Simulation summary

compound  symmetry  case  theory  remark  ionization energy [eV]  measured
gamma-aluminum hydride(001) slab  -  8.6 Å slab  DFT (LDA)  -  5.68  -
Al6As5P(10-10) slab  P31m  18.1 Å slab  AM05  -  5.27  -
bismuth telluride  R-3m  freestanding sheet, 1-layer  HSEsol  -  5.83  Bi2Te3 (R-3m): ionisation energy = 5.3 eV (photoemission threshold)
delafossite silver indium oxide(11-20) slab  -  9.8 Å slab  DFT-PBEsol  -  5.11  -
indium antimonide-I(110) slab  -  13.7 Å slab  DFT-r2SCAN  -  4.72  ionisation energy = 4.77 eV (single crystal, (110) face, 300 K, p-type, 5e14 cm-3, photoelectric emission)
rutile tin dioxide(001) slab  P4_2/mnm  6.4 Å slab  vdW-DF-cx  -  7.03  SnO2 (P42/mnm): ionisation energy = 8.6 eV
Cd3HgZnTe5(11-20) slab  R3m  9.2 Å slab  DFT-PBE  -  5.24  -
WMoSSe3  Pmn21  sheet, 4 layers  DFT (LDA)  doubtful  4.51  -
BPC2  -  thin (110)-oriented layer, approximately 11 Å in thickness, {112}-oriented with respect to the parent tetragonal axes  DFT (LDA)  -  5.22  -
cadmium germanium arsenide  -  thin (110)-oriented layer, approximately 8 Å thick, indexed in the ordered unit cell, with P on the outermost As sites  PBE+D3  -  5.03  -
diamond (carbon)  -  (110) facet, 3.8 Å slab, dangling bonds saturated with H  RPBE  -  3.94  -
InAlAsSb  R3m  (11-20) surface, 4.4 Å film  PW91  -  5.10  -
GeSb2Se2Te2  R3m  freestanding sheet, 1-layer  DFT (LDA)  doubtful  5.99  -
In2S3  R-3c  (10-11) surface, 5.5 Å film  HSE06@PBE  -  6.84  -
CaZn2As2(10-11) slab  P-3m1  9.7 Å slab  revPBE+D3(BJ)  -  4.33  -
HfSSe  P3m1  sheet, 4 layers  PBE+D3(BJ)  doubtful  5.65  -
Ga2CS(11-20) slab  R3m  10.5 Å slab  DFT-r2SCAN  -  5.21  -
Mg2H2O3  P-3m1  freestanding sheet, 2-layer  r²SCAN+D3(BJ)  -  3.99  -
Sn3SSeTe  P3m1  (11-20) surface, 8.5 Å film  DFT-HSE06  -  4.81  -
InBP2(11-20) slab  R3m  3.7 Å slab  RPBE  -  5.18  -
MoSSe  -  neutral S vacancy in a sheet, 36-atom cell  DFT-PBEsol  doubtful  5.86  -
MoWS4  -  freestanding sheet  DFT-PBE  -  5.84  -
zinc-blende aluminum phosphide(110) slab  -  7.8 Å slab  revPBE+D3(BJ)  -  5.71  -
rock-salt silver bromide(001) slab  Fm-3m  14.6 Å slab  DFT-PBE  -  5.43  AgBr (Fm-3m): ionisation energy = 6 eV (photoemission threshold)